Simulation summary

Within r2SCAN meta-GGA, Nb2NiPt [P2/m, monoclinic] (+0.75% isotropic strain within the (001) plane) is found to have a longest distance from Nb to its first shell of neighbours of 2.997 Å and a strain normal to the (001) plane of -0.641 %.
Within r2SCAN meta-GGA, Nb2Co2GeSi [Pmc21] (at 4 GPa) is found to have a longest distance from Nb to its first shell of neighbours of 2.927 Å and a change in volume of -1.689 %.
NbNiSi3 [Cmmm, orthorhombic] (uniaxial strain ε = +0.8% along [001]) was studied in r2SCAN meta-GGA, where its longest distance from Nb to its first shell of neighbours equals 3.350 Å and its mean transverse strain equals -0.190 %.
NbCu3Al [Cmcm, orthorhombic] (uniaxial strain ε = +0.75% along [001]) was studied in r2SCAN meta-GGA, where its longest distance from Nb to its first shell of neighbours equals 3.211 Å and its mean transverse strain equals -0.322 %.
Ta8Nb3 [C2/m, monoclinic] (-3% isotropic strain within the (001) plane) was studied in r2SCAN meta-GGA, where its longest distance from Nb to its first shell of neighbours equals 2.937 Å and its strain normal to the (001) plane equals 3.621 %.
Ta3Nb2C5 [Immm, orthorhombic] (+1.5% isotropic strain within the (010) plane) was studied in r2SCAN meta-GGA, where its longest distance from Nb to its first shell of neighbours equals 2.287 Å and its strain normal to the (010) plane equals -0.469 %.
Within r2SCAN meta-GGA, Ta8Nb2Pd [C2/m, monoclinic] (uniaxial strain ε = +1.6% along [010]) is found to have a longest distance from Nb to its first shell of neighbours of 2.854 Å and a mean transverse strain of -0.575 %.
Within r2SCAN meta-GGA, Nb5Ir [Cmmm] (at 4 GPa) is found to have a longest distance from Nb to its first shell of neighbours of 2.827 Å and a change in volume of -1.791 %.
Nb3SnC [Cmcm, orthorhombic] (+2% isotropic strain within the (100) plane) was studied in r2SCAN meta-GGA, where its longest distance from Nb to its first shell of neighbours equals 2.226 Å and its strain normal to the (100) plane equals -2.539 %.
Within DFT (PBEsol), Nb2Co7 [C2/m, monoclinic] (at a pressure of 10 GPa) is found to have a longest distance from Nb to its first shell of neighbours of 3.187 Å and a change in volume of -3.820 %.
Ti2NbAl9 [C2/m, monoclinic] (+3% isotropic strain within the (001) plane) was studied in r2SCAN meta-GGA, where its longest distance from Nb to its first shell of neighbours equals 2.954 Å and its strain normal to the (001) plane equals -1.603 %.
NbWGe2Si2 [C2/m, monoclinic] (+1.6% isotropic strain within the (001) plane) was studied in r2SCAN meta-GGA, where its longest distance from Nb to its first shell of neighbours equals 2.762 Å and its strain normal to the (001) plane equals -0.886 %.
Nb3MoAs6 [Cm, monoclinic] (at a pressure of 9 GPa) was studied in r2SCAN meta-GGA, where its longest distance from Nb to its first shell of neighbours equals 2.679 Å and its change in volume equals -7.580 %.
Hf3Nb3Pt2 [Pmm2, orthorhombic] (uniaxial strain ε = -1.5% along [010]) was studied in r2SCAN meta-GGA, where its longest distance from Nb to its first shell of neighbours equals 3.239 Å and its mean transverse strain equals 0.302 %.
Within r2SCAN meta-GGA, Sr2MgNbO6 [C2/m, monoclinic] (+1.5% isotropic strain within the (001) plane) is found to have a longest distance from Nb to its first shell of neighbours of 1.982 Å and a strain normal to the (001) plane of -1.058 %.
Within r2SCAN meta-GGA, Nb2TiN3 [Immm, orthorhombic] (-3% isotropic strain within the (100) plane) is found to have a longest distance from Nb to its first shell of neighbours of 2.223 Å and a strain normal to the (100) plane of 2.606 %.
Within r2SCAN meta-GGA, NbV5 [Cmmm, orthorhombic] (-0.5% isotropic strain within the (001) plane) is found to have a longest distance from Nb to its first shell of neighbours of 3.081 Å and a strain normal to the (001) plane of 0.515 %.
Ta2Nb4As3Bi3 [Cm, monoclinic] (-3% isotropic strain within the (100) plane) was studied in r2SCAN meta-GGA, where its longest distance from Nb to its first shell of neighbours equals 2.870 Å and its strain normal to the (100) plane equals 3.477 %.
SnNb2O6 [C2/c, monoclinic] (+3% isotropic strain within the (001) plane) was studied in r2SCAN meta-GGA, where its longest distance from Nb to its first shell of neighbours equals 2.214 Å and its strain normal to the (001) plane equals -2.085 %.
Within r2SCAN meta-GGA, TaNb3W2Mo6 [Immm, orthorhombic] (at a pressure of 9 GPa) is found to have a longest distance from Nb to its first shell of neighbours of 2.763 Å and a change in volume of -3.314 %.
Within r2SCAN meta-GGA, Nb3WMo3 [Fmm2, orthorhombic] (uniaxial strain ε = -0.75% along [010]) is found to have a longest distance from Nb to its first shell of neighbours of 3.326 Å and a mean transverse strain of 0.271 %.
Within r2SCAN meta-GGA, Ti3Nb3Ge4 [Amm2, orthorhombic] (+1% isotropic strain within the (001) plane) is found to have a longest distance from Nb to its first shell of neighbours of 2.748 Å and a strain normal to the (001) plane of -0.706 %.
Nb2BiS6 [C2/m, monoclinic] (-1% isotropic strain within the (001) plane) was studied in r2SCAN meta-GGA, where its longest distance from Nb to its first shell of neighbours equals 2.523 Å and its strain normal to the (001) plane equals 0.895 %.
HfNb2P [Cmcm] (+1.5% biaxial strain in the (001) plane) was studied in r2SCAN meta-GGA, where its longest distance from Nb to its first shell of neighbours equals 3.185 Å and its strain normal to the (001) plane equals -1.092 %.